Relaxed structures from a DFT study of Sb on Al's site at the 1/2⟨110⟩ 60° dislocation in Al (Fm-3m)

They can include metastable forms and reference structures, such as a clean host or a free molecule. Learned potentials proposed many of the starting structures, and made any amorphous part.

The defect in the dipole's cell (Al629Sb), relaxed in PBEsol with the first 426 atoms held:
630
Lattice="43.3893 0 -0.7098 1.2841 27.7781 0.7352 0 0 8.5178" pbc="T T T"
Al 42.283 10.453 -0.291
Al 39.009 12.646 -0.262
Al 27.617 3.15 -0.191
Al 22.583 3.271 -0.233
Al 24.313 5.518 -0.17
Al 40.767 8.048 -0.192
Al 37.442 10.248 -0.186
Al 36.067 0.99 -0.058
Al 32.639 3.179 -0.118
Al 37.671 3.33 -0.068
Al 29.294 5.449 -0.14
Al 34.268 5.519 -0.109
Al 39.254 5.678 -0.104
Al 26.018 7.792 -0.125
Al 30.944 7.769 -0.119
Al 21.109 7.94 -0.125
Al 35.867 7.873 -0.133
Al 41.154 1.187 -0.003
Al 42.734 3.523 -0.03
Al 2.209 8.272 0.344
Al 3.698 10.674 0.251
Al 0.896 5.864 0.652
Al 2.873 1.386 0.794
Al 4.491 3.717 0.83
Al 39.265 24.295 0.781
Al 44.328 24.488 0.819
Al 40.845 26.63 0.753
Al 41.233 19.77 0.943
Al 42.745 22.14 0.854
Al 8.019 1.49 0.991
Al 42.991 15.171 1.014
Al 39.718 17.365 1.043
Al 18.273 1.177 1.109
Al 13.153 1.408 1.09
Al 9.747 3.768 1.118
Al 6.125 5.994 1.135
Al 41.42 12.756 1.096
Al 38.171 14.949 1.142
Al 25.104 3.194 1.203
Al 20.053 3.373 1.179
Al 14.944 3.61 1.175
Al 21.814 5.596 1.242
Al 43.195 8.152 1.166
Al 39.868 10.345 1.187
Al 36.594 12.546 1.214
Al 33.527 0.907 1.316
Al 30.129 3.143 1.265
Al 35.153 3.246 1.332
Al 26.805 5.466 1.262
Al 31.78 5.468 1.298
Al 36.758 5.592 1.316
Al 16.768 5.804 1.251
Al 41.759 5.77 1.322
Al 11.492 6.012 1.274
Al 28.48 7.762 1.299
Al 33.406 7.808 1.298
Al 23.559 7.853 1.292
Al 18.676 8.045 1.302
Al 38.322 7.954 1.264
Al 13.914 8.303 1.338
Al 35.008 10.167 1.269
Al 38.609 1.086 1.392
Al 40.196 3.424 1.367
Al 9.278 8.399 1.398
Al 20.391 10.314 1.353
Al 15.6 10.571 1.396
Al 17.28 12.84 1.433
Al 10.841 10.766 1.463
Al 12.485 13.056 1.479
Al 14.131 15.335 1.505
Al 9.285 15.421 1.545
Al 15.8 17.611 1.541
Al 2.543 26.828 1.519
Al 4.59 8.361 1.597
Al 6.091 10.733 1.584
Al 7.673 13.087 1.55
Al 4.438 15.35 1.617
Al 1.169 17.57 1.647
Al 6.042 17.709 1.586
Al 10.927 17.733 1.557
Al 2.744 19.945 1.594
Al 12.593 20.028 1.586
Al 7.667 20.05 1.58
Al 4.342 22.299 1.57
Al 14.298 22.302 1.631
Al 9.317 22.37 1.6
Al 5.97 24.639 1.578
Al 7.621 26.969 1.622
Al 2.851 12.971 1.67
Al 16.026 24.549 1.694
Al 10.992 24.67 1.651
Al 12.698 26.944 1.728
Al 1.298 10.569 1.763
Al 17.784 26.762 1.766
Al 1.9 3.621 2.147
Al 38.295 26.529 2.14
Al 0.314 1.288 2.159
Al 3.465 5.945 2.217
Al 41.802 24.394 2.223
Al 43.389 26.731 2.198
Al 5.437 1.463 2.298
Al 43.678 19.864 2.326
Al 40.24 22.048 2.268
Al 7.12 3.751 2.441
Al 43.83 12.869 2.449
Al 42.132 17.473 2.403
Al 38.805 19.665 2.425
Al 15.714 1.298 2.523
Al 10.59 1.477 2.476
Al 42.283 10.453 2.548
Al 40.58 15.061 2.495
Al 27.617 3.15 2.649
Al 22.583 3.271 2.606
Al 17.508 3.488 2.596
Al 12.357 3.721 2.583
Al 40.767 8.048 2.648
Al 39.009 12.646 2.577
Al 32.639 3.179 2.722
Al 29.294 5.449 2.7
Al 24.312 5.518 2.669
Al 34.268 5.519 2.73
Al 19.304 5.694 2.663
Al 39.254 5.678 2.736
Al 14.176 5.92 2.684
Al 8.78 6.023 2.666
Al 26.018 7.792 2.714
Al 30.943 7.769 2.72
Al 21.109 7.94 2.714
Al 35.867 7.873 2.706
Al 16.274 8.166 2.736
Al 37.442 10.248 2.653
Al 36.067 0.99 2.781
Al 41.154 1.187 2.837
Al 37.671 3.33 2.771
Al 42.734 3.523 2.809
Al 11.592 8.408 2.785
Al 17.988 10.436 2.791
Al 13.221 10.698 2.846
Al 6.946 8.365 2.88
Al 8.466 10.761 2.934
Al 14.886 12.964 2.875
Al 10.078 13.096 2.929
Al 11.711 15.399 2.942
Al 5.264 13.044 3.023
Al 6.861 15.402 2.995
Al 3.602 17.651 3.031
Al 8.484 17.739 2.988
Al 13.367 17.689 2.969
Al 5.204 20.01 3.003
Al 15.051 19.967 3.008
Al 10.131 20.057 3.002
Al 1.852 22.226 2.984
Al 6.83 22.35 3.002
Al 11.806 22.353 3.037
Al 3.457 24.572 2.968
Al 8.481 24.676 3.034
Al 5.082 26.911 2.983
Al 3.698 10.674 3.091
Al 2.017 15.271 3.087
Al 13.506 24.626 3.097
Al 10.161 26.978 3.105
Al 2.209 8.272 3.184
Al 15.237 26.868 3.173
Al 0.896 5.864 3.491
Al 2.873 1.386 3.633
Al 39.265 24.295 3.62
Al 40.845 26.63 3.592
Al 4.491 3.717 3.669
Al 42.745 22.14 3.694
Al 44.328 24.488 3.658
Al 8.019 1.49 3.83
Al 41.233 19.77 3.782
Al 18.273 1.177 3.948
Al 13.153 1.408 3.929
Al 41.42 12.756 3.935
Al 42.991 15.171 3.853
Al 39.718 17.365 3.882
Al 25.104 3.194 4.042
Al 20.053 3.373 4.018
Al 14.944 3.61 4.014
Al 9.747 3.768 3.958
Al 6.125 5.994 3.974
Al 43.195 8.152 4.005
Al 39.868 10.345 4.027
Al 38.171 14.949 3.981
Al 30.129 3.143 4.105
Al 26.805 5.466 4.102
Al 31.78 5.468 4.137
Al 21.814 5.596 4.082
Al 16.768 5.804 4.09
Al 11.492 6.012 4.114
Al 28.48 7.762 4.138
Al 33.406 7.808 4.137
Al 23.559 7.853 4.131
Al 18.676 8.045 4.142
Al 38.322 7.954 4.104
Al 35.008 10.167 4.108
Al 36.594 12.546 4.053
Al 33.527 0.907 4.155
Al 38.609 1.086 4.231
Al 35.153 3.246 4.171
Al 40.196 3.424 4.206
Al 36.758 5.592 4.155
Al 41.759 5.77 4.161
Al 13.914 8.303 4.177
Al 9.278 8.399 4.238
Al 20.391 10.314 4.192
Al 15.6 10.571 4.235
Al 10.841 10.766 4.302
Al 17.28 12.84 4.272
Al 12.485 13.056 4.318
Al 14.131 15.335 4.344
Al 4.59 8.361 4.436
Al 6.091 10.733 4.423
Al 7.673 13.087 4.389
Al 9.285 15.421 4.384
Al 15.8 17.611 4.38
Al 6.042 17.709 4.425
Al 10.927 17.733 4.397
Al 2.744 19.945 4.433
Al 12.593 20.028 4.425
Al 7.667 20.05 4.419
Al 4.342 22.299 4.409
Al 9.317 22.37 4.44
Al 5.97 24.639 4.417
Al 2.543 26.828 4.358
Al 2.851 12.971 4.509
Al 4.438 15.35 4.456
Al 1.169 17.57 4.487
Al 14.298 22.302 4.47
Al 16.026 24.549 4.533
Al 10.992 24.67 4.49
Al 7.621 26.969 4.461
Al 1.298 10.569 4.602
Al 17.784 26.762 4.605
Al 12.698 26.944 4.567
Al 0.314 1.288 4.998
Al 1.9 3.621 4.986
Al 38.295 26.529 4.98
Al 43.389 26.731 5.037
Al 5.437 1.463 5.137
Al 3.465 5.945 5.056
Al 40.24 22.048 5.107
Al 41.802 24.394 5.062
Al 42.132 17.473 5.243
Al 43.678 19.864 5.165
Al 10.59 1.477 5.316
Al 7.12 3.751 5.281
Al 43.83 12.869 5.289
Al 40.58 15.061 5.334
Al 38.805 19.665 5.265
Al 15.714 1.298 5.362
Al 22.583 3.271 5.445
Al 17.508 3.488 5.436
Al 12.357 3.721 5.422
Al 42.283 10.453 5.387
Al 39.009 12.646 5.417
Al 27.617 3.15 5.488
Al 29.294 5.449 5.539
Al 24.312 5.518 5.508
Al 19.304 5.694 5.502
Al 14.176 5.92 5.523
Al 8.78 6.023 5.506
Al 35.867 7.873 5.545
Al 40.767 8.048 5.487
Al 37.442 10.248 5.493
Al 36.067 0.99 5.62
Al 32.639 3.179 5.561
Al 37.671 3.33 5.61
Al 42.734 3.523 5.648
Al 34.268 5.519 5.57
Al 39.254 5.678 5.575
Al 26.018 7.792 5.553
Al 30.944 7.769 5.56
Al 21.109 7.94 5.553
Al 16.274 8.166 5.576
Al 11.592 8.408 5.624
Al 17.988 10.436 5.63
Al 41.154 1.187 5.676
Al 6.946 8.365 5.72
Al 13.221 10.698 5.685
Al 14.886 12.964 5.714
Al 8.466 10.761 5.773
Al 10.078 13.096 5.768
Al 6.861 15.402 5.835
Al 11.711 15.399 5.781
Al 8.484 17.739 5.827
Al 13.367 17.689 5.809
Al 5.204 20.01 5.842
Al 15.051 19.967 5.847
Al 10.131 20.057 5.841
Al 1.852 22.226 5.823
Al 6.83 22.35 5.841
Al 3.457 24.572 5.807
Al 5.082 26.911 5.823
Al 3.698 10.674 5.93
Al 5.264 13.044 5.863
Al 2.017 15.271 5.926
Al 3.602 17.651 5.871
Al 11.806 22.353 5.877
Al 13.506 24.626 5.936
Al 8.481 24.676 5.873
Al 10.161 26.978 5.945
Al 2.209 8.272 6.023
Al 15.237 26.868 6.012
Al 0.896 5.864 6.33
Al 40.845 26.63 6.432
Al 2.873 1.386 6.472
Al 4.491 3.717 6.508
Al 42.745 22.14 6.533
Al 39.265 24.295 6.459
Al 44.328 24.488 6.497
Al 41.233 19.77 6.622
Al 8.019 1.49 6.669
Al 42.991 15.171 6.692
Al 39.718 17.365 6.722
Al 18.273 1.177 6.787
Al 13.153 1.408 6.769
Al 9.747 3.768 6.797
Al 6.125 5.994 6.814
Al 43.195 8.152 6.845
Al 41.42 12.756 6.775
Al 38.171 14.949 6.82
Al 30.129 3.143 6.944
Al 25.104 3.194 6.882
Al 20.053 3.373 6.858
Al 14.944 3.61 6.853
Al 26.805 5.466 6.941
Al 21.814 5.596 6.921
Al 16.768 5.804 6.929
Al 38.322 7.954 6.943
Al 35.008 10.167 6.948
Al 39.868 10.345 6.866
Al 36.594 12.546 6.893
Al 33.527 0.907 6.995
Al 35.153 3.246 7.01
Al 40.196 3.424 7.046
Al 31.78 5.468 6.976
Al 36.758 5.592 6.995
Al 41.759 5.77 7
Al 11.493 6.012 6.953
Al 28.48 7.762 6.977
Al 33.406 7.808 6.976
Al 23.559 7.853 6.971
Al 18.676 8.045 6.981
Al 13.914 8.303 7.016
Al 20.391 10.314 7.032
Al 38.609 1.086 7.071
Al 9.278 8.399 7.077
Al 15.6 10.571 7.074
Al 10.841 10.766 7.142
Al 17.28 12.84 7.112
Al 7.673 13.087 7.228
Al 12.485 13.056 7.157
Al 14.131 15.335 7.183
Al 9.285 15.421 7.223
Al 15.8 17.611 7.219
Al 10.927 17.733 7.236
Al 4.342 22.299 7.248
Al 2.543 26.828 7.197
Al 4.59 8.361 7.275
Al 6.091 10.733 7.262
Al 2.851 12.971 7.348
Al 4.438 15.35 7.295
Al 1.169 17.57 7.326
Al 6.042 17.709 7.265
Al 2.744 19.945 7.273
Al 12.593 20.028 7.264
Al 7.667 20.05 7.258
Al 14.298 22.302 7.31
Al 9.317 22.37 7.279
Al 5.97 24.639 7.256
Al 10.992 24.67 7.33
Al 7.621 26.969 7.301
Al 1.298 10.569 7.442
Al 16.026 24.549 7.372
Al 17.784 26.762 7.445
Al 12.698 26.944 7.406
Al 0.314 1.288 7.838
Al 1.9 3.621 7.826
Al 38.295 26.529 7.819
Al 3.465 5.945 7.895
Al 40.24 22.048 7.947
Al 41.802 24.394 7.901
Al 43.389 26.731 7.876
Al 5.437 1.463 7.977
Al 43.678 19.864 8.005
Al 7.12 3.751 8.12
Al 43.83 12.869 8.128
Al 42.132 17.473 8.082
Al 38.805 19.665 8.104
Al 15.714 1.298 8.202
Al 10.59 1.477 8.155
Al 40.58 15.061 8.174
Al 17.508 3.488 8.275
Al 12.357 3.721 8.262
Al 19.304 5.694 8.341
Al 8.78 6.023 8.345
Al 14.176 5.92 8.362
Al 16.274 8.166 8.415
Al 11.592 8.408 8.464
Al 17.988 10.436 8.47
Al 13.221 10.698 8.524
Al 6.946 8.365 8.559
Al 8.466 10.761 8.613
Al 14.886 12.964 8.553
Al 10.078 13.096 8.607
Al 11.711 15.399 8.621
Al 13.367 17.689 8.648
Al 3.457 24.572 8.647
Al 5.264 13.044 8.702
Al 6.861 15.402 8.674
Al 3.602 17.651 8.71
Al 8.484 17.739 8.667
Al 5.204 20.01 8.681
Al 15.051 19.967 8.687
Al 10.131 20.057 8.68
Al 1.852 22.226 8.663
Al 6.83 22.35 8.681
Al 11.806 22.353 8.716
Al 8.481 24.676 8.713
Al 5.082 26.911 8.662
Al 2.017 15.271 8.766
Al 13.506 24.626 8.776
Al 10.161 26.978 8.784
Al 15.237 26.868 8.852
Al 25.912 0.884 -0.264
Al 20.823 1.06 -0.304
Al 30.996 0.857 -0.16
Al 34.175 12.466 -0.157
Al 27.685 10.082 -0.097
Al 32.57 10.107 -0.126
Al 22.809 10.205 -0.08
Al 29.329 12.388 -0.086
Al 30.938 14.728 -0.091
Al 24.477 12.474 -0.045
Al 26.125 14.733 -0.019
Al 27.774 16.998 0.013
Al 29.41 19.412 0.115
Al 24.608 19.509 0.177
Al 32.488 21.825 0.318
Al 27.156 21.953 0.284
Al 23.666 24.213 0.294
Al 28.91 24.101 0.369
Al 25.45 26.434 0.373
Al 30.613 26.35 0.479
Al 34.12 24.102 0.624
Al 35.74 26.433 0.665
Al 37.714 21.955 0.804
Al 23.365 0.964 1.125
Al 36.411 19.543 1.12
Al 28.456 0.85 1.199
Al 34.92 17.138 1.209
Al 25.243 10.127 1.331
Al 30.129 10.075 1.311
Al 31.754 12.411 1.302
Al 33.35 14.77 1.275
Al 26.901 12.409 1.358
Al 22.07 12.583 1.392
Al 28.538 14.703 1.372
Al 23.727 14.857 1.422
Al 30.157 17.041 1.371
Al 25.395 17.138 1.44
Al 31.716 19.447 1.429
Al 18.935 15.107 1.467
Al 20.612 17.371 1.507
Al 27.014 19.465 1.575
Al 22.288 19.643 1.577
Al 17.492 19.881 1.586
Al 29.831 21.811 1.648
Al 24.466 21.913 1.627
Al 19.309 22.127 1.639
Al 26.247 24.16 1.739
Al 21.101 24.331 1.705
Al 28.031 26.367 1.838
Al 22.89 26.526 1.781
Al 31.495 24.075 1.862
Al 33.179 26.358 2.001
Al 35.147 21.877 2.068
Al 36.711 24.198 2.149
Al 20.823 1.06 2.535
Al 37.316 17.246 2.539
Al 25.913 0.886 2.576
Al 35.762 14.844 2.631
Al 30.993 0.853 2.679
Al 27.685 10.079 2.741
Al 32.57 10.107 2.714
Al 34.175 12.465 2.683
Al 30.947 14.717 2.747
Al 32.538 17.074 2.717
Al 34.053 19.454 2.708
Al 22.811 10.207 2.759
Al 29.33 12.382 2.753
Al 24.48 12.48 2.793
Al 19.67 12.704 2.83
Al 26.127 14.767 2.815
Al 27.775 17.052 2.822
Al 21.329 14.972 2.864
Al 16.537 15.234 2.907
Al 23.007 17.239 2.898
Al 18.213 17.502 2.945
Al 29.369 19.413 2.891
Al 24.659 19.521 2.969
Al 19.904 19.773 2.998
Al 27.118 21.865 3.059
Al 21.854 22.018 3.052
Al 16.796 22.226 3.058
Al 23.661 24.216 3.134
Al 18.557 24.448 3.123
Al 32.493 21.829 3.154
Al 28.869 24.078 3.212
Al 25.444 26.449 3.21
Al 20.336 26.643 3.193
Al 30.604 26.34 3.318
Al 34.126 24.103 3.464
Al 35.741 26.434 3.505
Al 37.714 21.955 3.643
Al 28.454 0.851 4.037
Al 23.367 0.962 3.968
Al 36.416 19.541 3.964
Al 31.753 12.411 4.145
Al 33.352 14.769 4.117
Al 34.922 17.137 4.053
Al 25.243 10.128 4.168
Al 30.129 10.075 4.151
Al 26.9 12.412 4.191
Al 22.07 12.58 4.229
Al 28.536 14.707 4.2
Al 30.161 17.037 4.186
Al 31.713 19.446 4.24
Al 23.725 14.853 4.26
Al 18.935 15.106 4.305
Al 25.391 17.126 4.289
Al 20.609 17.369 4.342
Al 27.026 19.422 4.29
Al 22.283 19.639 4.393
Al 17.492 19.881 4.427
Al 29.828 21.804 4.48
Al 24.472 21.908 4.47
Al 19.308 22.127 4.477
Al 21.102 24.331 4.547
Al 26.229 24.178 4.551
Al 22.889 26.526 4.621
Al 31.499 24.072 4.699
Al 28.03 26.368 4.677
Al 33.181 26.358 4.839
Al 35.148 21.873 4.908
Al 36.711 24.197 4.989
Al 25.912 0.885 5.416
Al 20.822 1.06 5.375
Al 37.317 17.245 5.38
Al 30.998 0.857 5.519
Al 34.175 12.466 5.524
Al 35.762 14.844 5.471
Al 34.04 19.453 5.548
Al 27.685 10.083 5.58
Al 32.57 10.107 5.554
Al 22.809 10.204 5.598
Al 29.329 12.39 5.591
Al 24.476 12.475 5.63
Al 30.938 14.729 5.589
Al 27.778 17 5.636
Al 32.522 17.082 5.559
Al 19.669 12.703 5.67
Al 26.124 14.737 5.651
Al 21.324 14.966 5.702
Al 16.539 15.234 5.746
Al 22.986 17.222 5.737
Al 29.413 19.378 5.664
Al 18.214 17.503 5.785
Al 24.602 19.481 5.753
Al 19.913 19.772 5.839
Al 27.165 21.98 5.826
Al 21.849 22.01 5.888
Al 16.796 22.226 5.897
Al 32.49 21.821 5.992
Al 23.664 24.214 5.972
Al 18.558 24.447 5.962
Al 20.335 26.643 6.033
Al 28.919 24.104 6.054
Al 25.449 26.437 6.057
Al 30.615 26.352 6.158
Al 34.121 24.101 6.301
Al 35.74 26.433 6.344
Al 37.714 21.955 6.483
Al 23.366 0.962 6.806
Al 36.411 19.543 6.801
Al 28.453 0.85 6.877
Al 34.917 17.139 6.889
Al 25.242 10.128 7.008
Al 30.128 10.077 6.99
Al 26.9 12.404 7.034
Al 31.752 12.413 6.982
Al 28.534 14.7 7.044
Al 33.347 14.773 6.956
Al 30.132 17.061 7.047
Al 22.066 12.573 7.07
Al 23.715 14.832 7.1
Al 18.936 15.107 7.145
Al 25.362 17.047 7.122
Al 31.683 19.453 7.096
Al 20.61 17.373 7.185
Sb 27.021 19.534 7.183
Al 22.306 19.639 7.242
Al 17.494 19.882 7.265
Al 29.856 21.797 7.319
Al 24.431 21.897 7.301
Al 19.31 22.126 7.317
Al 26.246 24.131 7.404
Al 21.101 24.331 7.385
Al 31.504 24.074 7.539
Al 28.023 26.361 7.514
Al 22.892 26.524 7.46
Al 35.144 21.875 7.747
Al 33.182 26.359 7.679
Al 36.71 24.197 7.828
Al 37.317 17.245 8.218
Al 35.761 14.844 8.309
Al 32.521 17.084 8.394
Al 34.038 19.455 8.382
Al 19.67 12.703 8.51
Al 21.327 14.97 8.545
Al 16.539 15.234 8.585
Al 22.995 17.23 8.577
Al 18.213 17.503 8.625
Al 19.915 19.772 8.676
Al 21.85 22.012 8.731
Al 16.796 22.227 8.737
Al 18.558 24.447 8.801
Al 20.336 26.643 8.871
